DFT results

Q: What does TASK give for interstitial H near the interface of SiO2 on 4H-SiC(11-20) (2.2 Å into the amorphous SiO2 from interface 1, bonded to 1 O at charge +1, bonded to 1 O at charge -1) (remark: one site in one model; a metastable level in HSE06; the defect moves or rebonds away from this site; the H stays a proton, with its electrons on the stack's own atoms; its depth differs with its charge; the same calculation in HSE06 missed its lab check)?
A: The (0/-1) charge transition level above the VBM of 4H-SiC is 1.33 eV.

Q: What does r²SCAN with HSE06 band edges give for C substituting for Sn (C_{Sn}) in inverse spinel zinc orthostannate in P4_122, No. 91 (remark: a further charge may be stable)?
A: The only stable charge state q is 0.00 e.